First-principles data

formula & space group & functional & mean distance from Si to its nearest neighbour [Å] & mean distance from Ge to its nearest neighbour [Å] \\
\hline
Sn3Si2Ge2C3 & Cm & DFT (r2SCAN) & 2.119 & 1.997 \\
monoclinic Co2Gd2Si3Ge3 & C2 & DFT-PBEsol & 2.190 & 2.304 \\
monoclinic SnSi4Ge2C & Cm & DFT (r2SCAN) & 2.166 & 2.191 \\
monoclinic SiGe3C4 & Pm & DFT (r2SCAN) & 1.957 & 2.097 \\